Calculated properties

When In3Al5P6Bi2 (space group R3m) is calculated with vdW-DF-cx, the density of states within about 0.4 eV of the Fermi level is 0.145 states/eV per atom.
We ran DFT (PBEsol) on Ga2Al5P4As3 (space group R3m) and found that its mean electron effective mass is 0.34 m_e.